When Ag5ZrLu4 (space group P4/mmm, no. 123) (same cell size and shape as Sc4ZrAg5) is calculated with GGA-PBEsol, the DOS near E_F (about ±0.2 eV) is 0.716 states/eV per atom, the G_VRH is 38.41 GPa, the Hill Young's modulus E_H is 104.9 GPa, the elastic modulus C11 is 158.3 GPa, the elastic modulus C12 is 113.2 GPa and the elastic modulus C13 is 118.6 GPa.

When Pt3O8 (space group R-3, no. 148) ((0001) biaxial strain, ε = +1%) is calculated with TM, the cell volume per atom is 11 A^3/atom.

We ran r²SCAN on SnIr7 (space group Fm-3m, no. 225) (+1.6% uniaxial strain parallel to [110]) and found that its D_calc is 20.30 g/cm^3, its mean NN distance is 2.756 Å, its shortest center-to-vertex distance in the Ir coordination polyhedron is 2.756 Å, its longest Ir bond length in the first coordination shell is 2.804 Å and its average strain perpendicular to the loading direction is -0.419 %.

When Fe6Pd (space group C2/m, no. 12) is calculated with GGA-PBEsol, the magnetic moment is 2.3 μB/atom.

When SnCuNiPd (space group Pmmm, no. 47) (under +2.4% shear between [001] and [010]) is calculated with LDA, the DOS near E_F (about ±0.2 eV) is 0.421 states/eV per atom, the average v_F is 5.974 10⁵ m/s, the energy relative to the unstrained structure is 1.565 meV/atom and the shear stress component is 1.580 GPa.

When Hf5C4O (space group R-3m) (-2% uniaxial strain along [11-20]) is calculated with HSE, the DOS near E_F (about ±0.2 eV) is 0.237 states/eV per atom.

We ran GGA-PBEsol on Cd5OSe4 (space group I-4m2) and found that its cell volume per atom is 25 A^3/atom.

We ran rev-vdW-DF2 on PtPdMnO6 (space group P-31c, no. 163) (ferromagnetic) and found that its cell volume per atom is 11 A^3/atom.